Simulation summary

r²SCAN on HSE06 geometries predicts that a complex of a Ti-on-Hf substitution and a native O interstitial in monoclinic HfO2 (P21/c) (charge +1, spin 1/2, about C1 symmetry, nucleus: Hf with 8 O at 2.04 to 2.75 Å, 2.75 Å from the atom with the most spin) has a net spin on the atom (in its Voronoi cell) of -0.002 electrons.
DD-PBE0 on HSE06 geometries predicts that Ru in an interstitial position in 4H-SiC (P63mc) (4H polytype, charge +1, spin 1/2, about Cs symmetry, nucleus: Si with 4 C at 1.84 to 1.88 Å, 4.01 Å from the atom with the most spin) has a net spin on the atom (in its Voronoi cell) of 0.029 electrons.